Q: What does hybrid DFT (HSE06) give for the vacancy-Cl pair (V_{Si}–Cl_{C}) in 4H-SiC (4H polytype, charge +1, spin 1, on the hexagonal site of Si and the quasi-cubic site of C, about Cs symmetry, nucleus: C with 3 Si at 1.83 to 1.84 Å, with the most spin, mean of 2 alike)?
A: The principal ¹³C hyperfine value (smallest in size) is 33.8 MHz, the principal ¹³C hyperfine value (middle in size) is 34.4 MHz, the principal ¹³C hyperfine value (largest in size) is 109 MHz and the core-polarization part of the isotropic ¹³C hyperfine coupling is -28.4 MHz.